{"compound": "Al,Ta:HfO2, orthorhombic Pbcn, 3.12% Al + 3.12% Ta on cation sites", "system": "relaxed lattice parameters and positions (zero stress), one Hf30AlTaO64 SQS, no configurational averaging", "method": "HSE06 on r2SCAN+rVV10 geometries", "remark": "not checked against measurements", "HOMO energy relative to the polar Pca2_1 phase, anion-aligned [eV]": -0.31, "E_CBM − E_CBM(polar Pca21 phase), aligned at the anions [eV]": 0.24}
{"compound": "cation-anion co-doped m-HfO2 (P21/c), La on 3.12% of cation sites, F on 1.56% of anion sites", "system": "relaxed lattice parameters and positions (zero stress), one Hf31LaO63F SQS, no configurational averaging", "method": "HSE06 on r2SCAN+rVV10 geometries", "remark": "not checked against measurements", "HOMO energy relative to the polar Pca2_1 phase, anion-aligned [eV]": 0.01, "E_CBM − E_CBM(polar Pca21 phase), aligned at the anions [eV]": -0.29}
{"compound": "antipolar orthorhombic (Pbca) HfO2 with Y on 12.5% of the cation sites and Ta on 12.5% of the cation sites", "system": "stress-free, one quasi-random Hf24Y4Ta4O64 cell", "method": "HSE06 on r2SCAN+rVV10 geometries", "remark": "not checked against measurements", "HOMO energy relative to the polar Pca2_1 phase, anion-aligned [eV]": -0.04, "E_CBM − E_CBM(polar Pca21 phase), aligned at the anions [eV]": -0.16}
{"compound": "P42/nmc-phase Hf0.5Zr0.5O2 with 6.25% Ga and 6.25% Sc cation substitution, compensated by vacancies on 3.12% of the O sites", "system": "relaxed lattice parameters and positions (zero stress), one Hf14Zr14Ga2Sc2O62 SQS, no configurational averaging", "method": "HSE06 on r2SCAN+rVV10 geometries", "remark": "not checked against measurements; a more distorted form of the stress-free polar phase is lower", "HOMO energy relative to the polar Pca2_1 phase, anion-aligned [eV]": -0.06, "E_CBM − E_CBM(polar Pca21 phase), aligned at the anions [eV]": 0.28}
{"compound": "ZrO2 with the monoclinic P21/c structure and 12.5% cationic substitution by Te", "system": "relaxed lattice parameters and positions (zero stress), one Zr28Te4O64 SQS, no configurational averaging", "method": "HSE06 on r2SCAN+rVV10 geometries", "remark": "not checked against measurements", "HOMO energy relative to the polar Pca2_1 phase, anion-aligned [eV]": 0.11, "E_CBM − E_CBM(polar Pca21 phase), aligned at the anions [eV]": -0.18}
{"compound": "vacancy-compensated Pbcn-HfO2 containing 6.25 at.% Gd and 3.12 at.% Ti on a cation basis with 1.56% of its O sites empty", "system": "relaxed lattice parameters and positions (zero stress), one Hf29Gd2TiO63 SQS, no configurational averaging", "method": "HSE06 on r2SCAN+rVV10 geometries", "remark": "not checked against measurements; 4f levels left out", "HOMO energy relative to the polar Pca2_1 phase, anion-aligned [eV]": -0.28, "E_CBM − E_CBM(polar Pca21 phase), aligned at the anions [eV]": 0.33}
{"compound": "ZrO2:Sc,Nb (6.25 and 6.25 cat%, respectively) in the monoclinic P21/c phase", "system": "relaxed lattice parameters and positions (zero stress), one Zr28Sc2Nb2O64 SQS, no configurational averaging", "method": "HSE06 on r2SCAN+rVV10 geometries", "remark": "not checked against measurements", "HOMO energy relative to the polar Pca2_1 phase, anion-aligned [eV]": -0.01, "E_CBM − E_CBM(polar Pca21 phase), aligned at the anions [eV]": -0.10}
{"compound": "N-doped m-Hf0.5Zr0.5O2 (P21/c), 3.12% of anion sites substituted, with 1.56% compensating O vacancies", "system": "relaxed lattice parameters and positions (zero stress), one Hf16Zr16O61N2 SQS, no configurational averaging", "method": "HSE06 on r2SCAN+rVV10 geometries", "remark": "not checked against measurements", "HOMO energy relative to the polar Pca2_1 phase, anion-aligned [eV]": -0.11, "E_CBM − E_CBM(polar Pca21 phase), aligned at the anions [eV]": 0.24}